Computed values

germanium monosulfide (Fddd) / r2SCAN shifted to the HSE06 gap / calculated absorption onset relative to the band gap: 0.25 eV / lowest photon energy with direct absorption coefficient α_dir ≥ 10 μm⁻¹: 1.69 eV / direct absorption coefficient at 589 nm: 22 per μm / ideal solar conversion efficiency of a 0.5 micron thick PV cell without phonon-assisted absorption: 26.2 %
Ca₂MnPuO₆ (R3̄) / r2SCAN+U shifted to the HSE06 gap / calculated absorption onset relative to the band gap: 0.00 eV / lowest photon energy with direct absorption coefficient α_dir ≥ 10 μm⁻¹: 2.40 eV / direct absorption coefficient at 589 nm: 0.00 per μm / ideal solar conversion efficiency of a 0.5 micron thick PV cell without phonon-assisted absorption: 15.0 %
K₅CoO₂Te (P4/mmm) / r2SCAN+rVV10 shifted to the HSE06 gap / calculated absorption onset relative to the band gap: 0.00 eV / lowest photon energy with direct absorption coefficient α_dir ≥ 10 μm⁻¹: 2.61 eV / direct absorption coefficient at 589 nm: 0.00 per μm / ideal solar conversion efficiency of a 0.5 micron thick PV cell without phonon-assisted absorption: 15.3 %
KHgNiCl₆ (C2) / r2SCAN+U+rVV10 shifted to the HSE06 gap / calculated absorption onset relative to the band gap: 0.10 eV / lowest photon energy with direct absorption coefficient α_dir ≥ 10 μm⁻¹: 0.75 eV / direct absorption coefficient at 589 nm: 9.9 per μm / ideal solar conversion efficiency of a 0.5 micron thick PV cell without phonon-assisted absorption: 16.3 %
bismuth(III) sulfide (R3̄c) / r2SCAN+rVV10 shifted to the HSE06 gap / calculated absorption onset relative to the band gap: 0.36 eV / lowest photon energy with direct absorption coefficient α_dir ≥ 10 μm⁻¹: 2.36 eV / direct absorption coefficient at 589 nm: 3.4 per μm / ideal solar conversion efficiency of a 0.5 micron thick PV cell without phonon-assisted absorption: 19.6 %
BeAs₂ (P2₁/c) / r2SCAN shifted to the HSE06 gap / calculated absorption onset relative to the band gap: 0.19 eV / lowest photon energy with direct absorption coefficient α_dir ≥ 10 μm⁻¹: 2.71 eV / direct absorption coefficient at 589 nm: 4.2 per μm / ideal solar conversion efficiency of a 0.5 micron thick PV cell without phonon-assisted absorption: 26.2 %
K₂PbZn₂Se₄ (C2/m) / r2SCAN+rVV10 shifted to the HSE06 gap / calculated absorption onset relative to the band gap: 0.70 eV / lowest photon energy with direct absorption coefficient α_dir ≥ 10 μm⁻¹: 3.35 eV / direct absorption coefficient at 589 nm: 0.00 per μm / ideal solar conversion efficiency of a 0.5 micron thick PV cell without phonon-assisted absorption: 7.3 %
3R-TaS2 (R3m) / r2SCAN+rVV10 shifted to the HSE06 gap / calculated absorption onset relative to the band gap: 0.09 eV / lowest photon energy with direct absorption coefficient α_dir ≥ 10 μm⁻¹: 0.57 eV / direct absorption coefficient at 589 nm: 10 per μm / ideal solar conversion efficiency of a 0.5 micron thick PV cell without phonon-assisted absorption: 12.3 %
SrLaCuTe₂S (Cmcm) / r2SCAN+rVV10 shifted to the HSE06 gap / calculated absorption onset relative to the band gap: 0.67 eV / lowest photon energy with direct absorption coefficient α_dir ≥ 10 μm⁻¹: 2.83 eV / direct absorption coefficient at 589 nm: 2.4 per μm / ideal solar conversion efficiency of a 0.5 micron thick PV cell without phonon-assisted absorption: 14.5 %
CmCoH₆ (R3̄m) / r2SCAN shifted to the HSE06 gap / calculated absorption onset relative to the band gap: 1.09 eV / lowest photon energy with direct absorption coefficient α_dir ≥ 10 μm⁻¹: 2.94 eV / direct absorption coefficient at 589 nm: 0.00 per μm / ideal solar conversion efficiency of a 0.5 micron thick PV cell without phonon-assisted absorption: 3.4 %
Cd₄MnS₅ (R3m) / r2SCAN+rVV10 shifted to the HSE06 gap / calculated absorption onset relative to the band gap: 0.12 eV / lowest photon energy with direct absorption coefficient α_dir ≥ 10 μm⁻¹: 3.66 eV / direct absorption coefficient at 589 nm: 0.00 per μm / ideal solar conversion efficiency of a 0.5 micron thick PV cell without phonon-assisted absorption: 13.7 %
Ba2Pu2O7 (Imma) / r2SCAN shifted to the HSE06 gap / calculated absorption onset relative to the band gap: 0.10 eV / lowest photon energy with direct absorption coefficient α_dir ≥ 10 μm⁻¹: 3.68 eV / direct absorption coefficient at 589 nm: 0.00 per μm / ideal solar conversion efficiency of a 0.5 micron thick PV cell without phonon-assisted absorption: 5.5 %
Na₃AlAs₂ (Ibam) / r2SCAN shifted to the HSE06 gap / calculated absorption onset relative to the band gap: 0.28 eV / lowest photon energy with direct absorption coefficient α_dir ≥ 10 μm⁻¹: 2.49 eV / direct absorption coefficient at 589 nm: 2.6 per μm / ideal solar conversion efficiency of a 0.5 micron thick PV cell without phonon-assisted absorption: 21.8 %
chalcopyrite AGSe / r2SCAN shifted to the HSE06 gap / calculated absorption onset relative to the band gap: 0.16 eV / lowest photon energy with direct absorption coefficient α_dir ≥ 10 μm⁻¹: 2.72 eV / direct absorption coefficient at 589 nm: 5.1 per μm / ideal solar conversion efficiency of a 0.5 micron thick PV cell without phonon-assisted absorption: 28.5 %
TlAgTcBr6 (P312) / r2SCAN+rVV10 shifted to the HSE06 gap / calculated absorption onset relative to the band gap: 0.10 eV / lowest photon energy with direct absorption coefficient α_dir ≥ 10 μm⁻¹: 2.03 eV / direct absorption coefficient at 589 nm: 12 per μm / ideal solar conversion efficiency of a 0.5 micron thick PV cell without phonon-assisted absorption: 23.9 %
Tl₂YScTe₄ (P2/m) / r2SCAN shifted to the HSE06 gap + spin-orbit coupling / calculated absorption onset relative to the band gap: 1.09 eV / lowest photon energy with direct absorption coefficient α_dir ≥ 10 μm⁻¹: 2.20 eV / direct absorption coefficient at 589 nm: 6.8 per μm / ideal solar conversion efficiency of a 0.5 micron thick PV cell without phonon-assisted absorption: 6.5 %